Calculated properties

formula	system	theory	remark	quadrupole coupling C_Q of ¹⁷O [MHz]
In-Ga-O in the amorphous phase (In:Ga at. ratio 3:1)	O atom (bonded to 3 In and 1 Ga; 3.56 Å from the defect) at an O vacancy holding two H (charge +2; as one H on metal and a hydroxyl; the missing O was bonded to 3 In and 1 Ga; nearest metals Ga at 2.0 Å, In at 2.1 Å, In at 2.2 Å, In at 2.4 Å and In at 3.6 Å)	LAK on r2SCAN geometries	such values missed their lab check; a learned potential made the glass	-2.16